First-principles data

According to r²SCAN, Ti₃Fe₅RuGe₃ [Imm2, no. 44] has a directionally averaged hole effective mass (harmonic mean) of 0.337 mₑ, an isotropic shear modulus μ (Hill approximation) of 141.9 GPa, a Young's modulus E in the Hill approximation of 354.1 GPa, a Hill-averaged Poisson ratio of 0.247, a polycrystalline P-wave velocity of 7.079 km/s and a vt (polycrystal) of 4.102 km/s.
According to r²SCAN, IrBiS [Pca2₁, no. 29] has a directionally averaged hole effective mass (harmonic mean) of 0.478 mₑ.
According to r²SCAN, Ti₂Fe₃Sb₂ [R3m, no. 160] has a directionally averaged hole effective mass (harmonic mean) of 0.789 mₑ.
According to rev-vdW-DF2, Ge₂SeTe [Pmc2₁, no. 26] has a directionally averaged hole effective mass (harmonic mean) of 0.323 mₑ.